First-principles data

At the AM05 level, Hf2TaZr3GaBi2 in Amm2 (remark: doubtful: the reference from which the result counts may be unsound) shows an energy of mixing ΔE_mix (reference states: Hf3Zr3GaBi2 and Ta3Zr3GaBi2, both in space group P-62m) of -3.834 meV atom⁻¹.

At the r2SCAN level, HfTa2Zr3GaBi2 in Amm2 (remark: doubtful: the reference from which the result counts may be unsound) shows an energy of mixing ΔE_mix (reference states: Hf3Zr3GaBi2 and Ta3Zr3GaBi2, both in space group P-62m) of -4.610 meV atom⁻¹.